a-(ZrO2)0.599(PbO)0.271(Bi2O3)0.13 by r²SCAN+rVV10 (remark: a learned potential made the glass) => density 6.913 g/cm³, Young's modulus 67.8 GPa, mean coordination of the cations 5.60, mean bond length 2.212 Å, formation energy -2.69 eV/atom
a-Si0.95Mg0.05O1.517N0.289 by r²SCAN+rVV10 (remark: a learned potential made the glass) => density 2.406 g/cm³, Young's modulus 88.1 GPa, mean coordination of the cations 4.00, mean bond length 1.671 Å, formation energy -2.60 eV/atom